Calculated properties

Compound	Symmetry	Theory	Surface energy σ [J m⁻²]
Ba2SrO3 (150)	Immm	r2SCAN	0.53